Computed values

We ran DFT (r2SCAN) on interstitial Al at the 90° Shockley partial in Si (silicon) (space group Fd-3m, no. 227) (Burgers vector 1/6⟨112⟩, line along ⟨110⟩, glide plane (111), core structure: glide set, with the double-period reconstruction, one defect per 15.4 Å of line) and found that its nearest-neighbour distance of Al in the bulk, charge state +1 is 2.48 angstrom and its q_Löwdin(Al), bulk, defect charge +1 is 0.24 e.

When a single interstitial Al atom in a-La2Si2O7 (charge state q = +1, lowest-energy site per supercell, averaged over supercells) is calculated with DFT (r2SCAN) (remark: this method missed its lab check; a learned potential made the glass), the nearest-neighbor distance of Al is 1.81 angstrom.

We ran DFT (r2SCAN) on a single interstitial Al atom in a-SnO2 (charge state q = +3, lowest-energy site per supercell, averaged over supercells) (remark: this method missed its lab check; a learned potential made the glass) and found that its nearest-neighbor distance of Al is 1.80 angstrom.

When a single interstitial Al atom in a-LaAlO3 (charge state q = +1, lowest-energy site per supercell, averaged over supercells) is calculated with DFT (r2SCAN) (remark: this method missed its lab check; a learned potential made the glass), the nearest-neighbor distance of Al is 1.75 angstrom.

When an extra Al atom in amorphous Si2N2O (charge 0, mean over cells' lowest sites) is calculated with DFT (r2SCAN) (remark: this method missed its lab check; a learned potential made the glass; charge or spin leaves the guest in some cells; the guest binds to a flaw of the glass in some cells), the nearest-neighbor distance of Al is 1.74 angstrom.

When interstitial Al in a-SiOₓ with stoichiometry parameter x = 1.5 (charge state q = +3, lowest-energy site per supercell, averaged over supercells) is calculated with DFT (r2SCAN) (remark: this method missed its lab check; the glass is a bond-switching model), the nearest-neighbor distance of Al is 1.83 angstrom.

When Al on Si's site at the C core of the basal 90° Shockley partial in SiC (silicon carbide) (space group P63mc, no. 186) (4H polytype, Burgers vector 1/3⟨1-100⟩, line along ⟨11-20⟩, glide plane (0001), core structure: glide set, with the double-period reconstruction, one defect per 12.3 Å of line) is calculated with DFT (r2SCAN), the nearest-neighbor distance of Al at the dislocation core, charge state -1 is 1.99 angstrom, the Löwdin charge on Al at the dislocation core in charge state -1 is 0.83 e, the lowest-energy site to core center distance (q = -1) is 3.6 angstrom and the excess Voronoi cell volume in the defect-free core at its preferred segregation site (charge state -1) is 6.5 %.

We ran DFT (r2SCAN) on an extra Al atom in silicon-rich hydrogenated amorphous silicon nitride (SiN:H) with 13% H (charge +1, mean over cells' lowest sites) (remark: this method missed its lab check; the glass is a bond-switching model) and found that its nearest-neighbor distance of Al is 1.57 angstrom.